Computed values

According to DFT-PBEsol, a neutral selenium interstitial (Se_i) in NaH6Al3Se2O14 in No. 166 (vs. pure elements, 26 atoms/cell) has a defect formation enthalpy ΔHf of 2.96 eV.